Simulation summary

At the RPBE ΔSCF on r2SCAN+rVV10 geometries level, a surface Ni atom (bonded to 6 Al and 4 Ni, and to C of the adsorbate; level with the adsorbate-free surface's top heavy atom) beside intact adsorbed hexafluoroacetylacetone (enol) on clean NiAl(110) (surface coverage 1.08 nm⁻²) (remark: its lab check passed, but had no case like this) shows a core-level Ni 2p3/2 binding energy (from the Fermi level, calibrated to one measured line) of 852.92 eV and a core-level Ni 2p3/2 binding-energy shift (relative to the substrate's own line) of 0.04 eV.
According to PBEsol ΔSCF on r2SCAN+rVV10 geometries, a surface Ni atom (bonded to 4 Si, and to I of the adsorbate; 0.1 Å above the adsorbate-free surface's top heavy atom) beside reacted SiH2I2 (split into SiH2 (on Ni and Si), I (on Ni) and I (on Si)) on bare (010) surface of NiSi (space group Pnma, b < a and b < c) (surface coverage 0.89 nm⁻²) (remark: its lab check passed, but had no case like this; the thin slab distorts; the surface is metastable, as it has a lower form; its calibration, in a metal, may not carry over; other products may be lower) has a core-level Ni 2p3/2 binding energy (from the Fermi level, calibrated to one measured line) of 852.86 eV.